Simulation summary

crystal, space group, system, method, remark, result
VMoO5, P4/n, "point defect K(Mo), 1 in 4", PBEsol, -, ⟨d⟩ from the doped site to its 4 NNs 2.479 Å; atomic volume change ΔΩ/Ω_0 -2.919 %
CaLa2O4, Fd-3m, "P substituting for O, 1 in 16", HSE06, -, ⟨d⟩ from the doped site to its 4 NNs 2.988 Å; atomic volume change ΔΩ/Ω_0 2.854 %
Zn2WO4, C2/c, "point defect Ag(Zn), 1 in 8", r²SCAN, doubtful: a label or description may not fit the structure that was computed, ⟨d⟩ from the doped site to its 4 NNs 2.459 Å
AuPO4, C2/c, "point defect Sn(Au), 1 in 6", HSE06, "doubtful: the cells may differ in a second way, such as a distortion that only some of them made, so their differences needn't come from the stated change", ⟨d⟩ from the doped site to its 4 NNs 2.009 Å
In4Ga4As3Sb5, Cm, "Se substituting for Sb (site 1 of 4), 20% Se", r²SCAN, -, ⟨d⟩ from the doped site to its 4 NNs 2.687 Å; atomic volume change ΔΩ/Ω_0 -0.532 %
wurtzite CdSe, P63mc, "point defect Bi(Cd), 1 in 18", r²SCAN, "doubtful: the k-mesh, or the interpolation on it, may be too coarse", ⟨d⟩ from the doped site to its 4 NNs 2.873 Å
Li2O, Fm-3m, "Bi substituting for Li, 1 in 32", HSE06, -, ⟨d⟩ from the doped site to its 4 NNs 2.387 Å; atomic volume change ΔΩ/Ω_0 10.46 %
TlSe-type In0.5Ga0.5Te, -, "point defect Fe(Ga), 1 in 8", r²SCAN, doubtful: a reported test of magnetic order or of stability may not show what is said of it, ⟨d⟩ from the doped site to its 4 NNs 2.620 Å
InS, Pnnm, "point defect Ti(In), 25% Ti", r²SCAN, -, ⟨d⟩ from the doped site to its 4 NNs 2.501 Å; atomic volume change ΔΩ/Ω_0 -1.524 %
SrWO4, C2/c, "point defect Au(W), 1 in 4", r²SCAN, -, ⟨d⟩ from the doped site to its 4 NNs 1.897 Å; atomic volume change ΔΩ/Ω_0 1.159 %
Hg7Se2Te5, P1, "Cl substituting for Te (site 2 of 5), 1 in 10", r²SCAN, "doubtful: the cells may differ in a second way, such as a distortion that only some of them made, so their differences needn't come from the stated change", ⟨d⟩ from the doped site to its 4 NNs 3.093 Å